DFT results

InGaZnO4 in the amorphous phase, O atom (neighbours Ga at 1.90 Å (which has 4 O), Zn at 2.00 Å (4 O), Zn at 2.06 Å (3 O), Zn at 2.10 Å (4 O); 3.1 Å from the defect) at an O vacancy holding one H (charge 0; as H on metal; the missing O was bonded to 3 In and 1 Zn; nearest metals Zn at 1.8 Å, In at 1.9 Å, In at 2.3 Å, In at 2.3 Å and Ga at 3.5 Å); LAK on r2SCAN geometries (remark: a learned potential made the glass; it may ionize in a larger cell; this form is never the stable one in HSE06); net s spin on the atom (in its PAW sphere) 0.009 electrons; net p spin on the atom (in its PAW sphere) 0.029 electrons